compound; case; functional; remark; change in the ferromagnetic slab's spin moment on coating [μB per molecule]
Ni(111) (clean surface); ordered monolayer of C6H6O (R-OH → RO* + ½ H2, R = phenyl), molecules packed at 3.85 per nm², 2 to a cell; optB88-vdW on rev-vdW-DF2 geometries; "not checked against measurements; uncertain by about 0.2 μB; a ring has leant over, and binds through its carbons"; -0.6